First-principles data

Compound  Symmetry  System  Method  Remark  Result
CoSi  P213, cubic  Si_Co defect  RPBE + dilute-defect thermodynamics  not checked against measurements  apparent defect formation energy at 300 °C, stoichiometric composition 3.68 eV; Arrhenius formation energy at 300 °C in Co-rich material (0.2 at.% excess Co) 4.82 eV; Arrhenius formation energy at 300 °C in Si-rich material (0.2 at.% excess Si) 1.39 eV
the gas-phase ion-pair formation e⁻ + SnMeCl2 → SnCl2⁻ + CH3⁺ + e⁻  -  -  B2GP-PLYP-D3(BJ)//ωB97X-D3(BJ)  not checked against measurements  thermochemical onset at 0 K 9.08 eV
reaction Mo(NH3)* → Mo* + NH3* on Mo/N-terminated β-Mo2N(001)  -  -  harmonic transition-state theory on rev-vdW-DF2  this method missed its lab check on barriers; the program warned about an electronic state  log10 of the reverse reaction rate per site in s⁻¹ at unit coverages and 300 °C 7.4
the aqueous cleavage of the Sn-O bond of Sn(OH)3-OSn(OH)3 (a cluster model of SnO2) by HF2⁻ with NH4⁺  -  3 further explicit waters, etchant at 1 mol/L, its parts already together, a path on which the metal first binds the new group  ωB97M-V/SMD//B3LYP-D4  this method missed its lab check; the metal has fewer neighbors than in many solids, so may react far more easily than its film; the metal may hold too few waters; ωB97M-V's barriers on metals are below measured ones; forms with a further bridge, which can be much lower, were left out  gas-phase electronic energy term in the Gibbs free energy barrier ΔG‡ at 25 °C 40.9 kJ mol⁻¹; continuum solvation component of the Gibbs free energy barrier at 25 °C 14.4 kJ mol⁻¹; ZPE correction to the activation free energy at 25 °C -1.2 kJ mol⁻¹; thermal enthalpy contribution to the Gibbs free energy of activation at 25 °C -1.7 kJ mol⁻¹; −TΔS contribution to ΔG‡ at 25 °C 1.8 kJ mol⁻¹